Task: estimate the HSEsol result for VZn2CdGa3 in C2/m.
Answer: Debye temperature from elastic constants 370.8 K